Simulation summary

Crystal, Space group, System, Theory, Remark, Result
hexagonal LaPdSn, "P-62m, hexagonal", "(10-10) surface plane, slab thickness = 6.6 Å", r2SCAN+SOC, doubtful, density of states within about 0.2 eV of the Fermi energy 0.687 states/eV per atom
tetragonal UFe2Si2, "I4/mmm, tetragonal", "(100) surface plane, slab thickness = 3.9 Å", DFT-r2SCAN, doubtful, density of states within about 0.2 eV of the Fermi energy 0.545 states/eV per atom; spin polarisation near the Fermi level -39.92 %; largest local magnetic moment (spin contribution) 2.158 Bohr magnetons
monoclinic W2Ga2Al7, "C2/m, monoclinic", "(010) surface plane, slab thickness = 12.2 Å", r2SCAN+SOC, -, density of states within about 0.2 eV of the Fermi energy 0.475 states/eV per atom
tetragonal Hf2Rh2In, "P4/mbm, tetragonal", "(100) surface plane, slab thickness = 3.8 Å", DFT-PBEsol, doubtful, density of states within about 0.2 eV of the Fermi energy 0.926 states/eV per atom
Rh5Al, -, "(101) film, about 11 Å thick ({331} on the underlying cubic axes)", mBEEF, -, density of states within about 0.2 eV of the Fermi energy 1.140 states/eV per atom
orthorhombic HfMoN2, "Pnma, orthorhombic", "(100) surface plane, slab thickness = 13.6 Å", vdW-DF2, -, density of states within about 0.2 eV of the Fermi energy 0.344 states/eV per atom
cubic PdAl, "P213, cubic", "(110) surface plane, slab thickness = 13.7 Å", v2-sregTM, -, density of states within about 0.2 eV of the Fermi energy 0.363 states/eV per atom
tetragonal BaAuZn2Si, "I4mm, tetragonal", "(100) surface plane, slab thickness = 8.8 Å", r2SCAN+SOC, -, density of states within about 0.2 eV of the Fermi energy 0.433 states/eV per atom
orthorhombic Mg2NiGa3, "Cmcm, orthorhombic", "(010) surface plane, slab thickness = 4.2 Å", DFT (LDA), doubtful, density of states within about 0.2 eV of the Fermi energy 0.546 states/eV per atom
cubic Sc2Ir6B, "Fm-3m, cubic", -, OFR2, -, density of states within about 0.2 eV of the Fermi energy 0.446 states/eV per atom
MgPd2As, -, "film with its surfaces parallel to the (001) planes, ~8 Å thick, indexed on the ordered crystal's axes, outermost Mg replaced by In", v2-sregTM, -, density of states within about 0.2 eV of the Fermi energy 0.467 states/eV per atom
tetragonal iron disilicide, -, "(110) surface plane, slab thickness = 11.4 Å", DFT (LDA), -, density of states within about 0.2 eV of the Fermi energy 0.382 states/eV per atom
MnAg3Se4, I-42m, "(100) surface, 8.8 Å film", DFT-r2SCAN, -, density of states within about 0.2 eV of the Fermi energy 0.394 states/eV per atom; spin polarisation near the Fermi level 60.32 %; largest local magnetic moment (spin contribution) 3.660 Bohr magnetons
Y5RhPd4, P4/mmm, "(101) surface, 10.1 Å film", vdW-DF3-opt2, -, density of states within about 0.2 eV of the Fermi energy 0.574 states/eV per atom
orthorhombic Mg5Rh6Te, "Cmmm, orthorhombic", "(010) surface plane, slab thickness = 19.7 Å", BEEF-vdW, -, density of states within about 0.2 eV of the Fermi energy 0.381 states/eV per atom
tetragonal Ti2TaMn3, "P4/mmm, tetragonal", "(110) surface plane, slab thickness = 8.4 Å", N12, -, density of states within about 0.2 eV of the Fermi energy 1.193 states/eV per atom; spin polarisation near the Fermi level -30.41 %; largest local magnetic moment (spin contribution) 2.293 Bohr magnetons
tetragonal TiNb2Si2, "P4/mbm, tetragonal", "(100) surface plane, slab thickness = 10.0 Å", DFT-r2SCAN, -, density of states within about 0.2 eV of the Fermi energy 0.735 states/eV per atom
monoclinic Hf4VS8Se2, "Cm, monoclinic", "2D sheet, 2-layer stack", rVV10, -, density of states within about 0.2 eV of the Fermi energy 0.288 states/eV per atom; spin polarisation near the Fermi level 93.69 %; largest local magnetic moment (spin contribution) 1.084 Bohr magnetons
rhombohedral Ba3Au, "R-3m, rhombohedral", -, r2SCAN+D4+SOC, -, density of states within about 0.2 eV of the Fermi energy 1.035 states/eV per atom; average band velocity magnitude at E_F 2.640 10⁵ m/s
orthorhombic Au2Al, "Pnma, orthorhombic", "(001) surface plane, slab thickness = 17.7 Å", DFT (LDA), -, density of states within about 0.2 eV of the Fermi energy 0.298 states/eV per atom
tetragonal FePt5Zn4, "P4/mmm, tetragonal", "(101) surface plane, slab thickness = 11.1 Å", DFT-HSE06, -, density of states within about 0.2 eV of the Fermi energy 0.259 states/eV per atom; spin polarisation near the Fermi level -13.75 %; largest local magnetic moment (spin contribution) 3.590 Bohr magnetons
tetragonal HfCuGeSi, "P4/nmm, tetragonal", "(101) surface plane, slab thickness = 10.3 Å", DFT-r2SCAN, -, density of states within about 0.2 eV of the Fermi energy 0.412 states/eV per atom
tetragonal TiCuSb, "I4/mmm, tetragonal", "(001) surface plane, slab thickness = 20.1 Å", DFT-PBEsol, -, density of states within about 0.2 eV of the Fermi energy 0.663 states/eV per atom
orthorhombic IrPdGe2, "Pmn21, orthorhombic", "(100) surface plane, slab thickness = 3.6 Å", r2SCAN+SOC, -, density of states within about 0.2 eV of the Fermi energy 0.553 states/eV per atom
hexagonal Hf6NiSe2, "P-62m, hexagonal", -, DFT-PBEsol, -, density of states within about 0.2 eV of the Fermi energy 0.534 states/eV per atom; Hill-averaged shear modulus G_H 70.76 GPa; Hill-averaged Young's modulus 182.1 GPa; c11 230.2 GPa; c12 92.82 GPa; c13 104.5 GPa
MgIrZn, -, "(110) film, about 9 Å thick, with Al for the outermost Mg", HISS+SOC, -, density of states within about 0.2 eV of the Fermi energy 0.338 states/eV per atom
tetragonal LaAuZn2Ge, "I4mm, tetragonal", "(100) surface plane, slab thickness = 4.2 Å", DFT-PBEsol, -, density of states within about 0.2 eV of the Fermi energy 0.755 states/eV per atom
TiIr2RhAl4, R-3m, "(11-20) surface, 10.7 Å film", DFT-PBEsol, not the ground state, density of states within about 0.2 eV of the Fermi energy 0.579 states/eV per atom; spin polarisation near the Fermi level 16.65 %; largest local magnetic moment (spin contribution) 0.813 Bohr magnetons
tetragonal InSn2Te4, "I-42d, tetragonal", "(110) surface plane, slab thickness = 11.1 Å", WC, -, density of states within about 0.2 eV of the Fermi energy 0.169 states/eV per atom
hexagonal ScNiSn, "P-62m, hexagonal", "(10-10) surface plane, slab thickness = 6.2 Å", DFT-PBEsol, -, density of states within about 0.2 eV of the Fermi energy 0.706 states/eV per atom
monoclinic Ru3CoNi2, "Cm, monoclinic", "(010) surface plane, slab thickness = 6.5 Å", BEEF-vdW, -, density of states within about 0.2 eV of the Fermi energy 1.469 states/eV per atom; spin polarisation near the Fermi level -8.67 %; largest local magnetic moment (spin contribution) 1.676 Bohr magnetons
hexagonal TiZn3, "P63/mmc, hexagonal", "(0001) surface plane, slab thickness = 8.5 Å", DFT-PBEsol, -, density of states within about 0.2 eV of the Fermi energy 0.876 states/eV per atom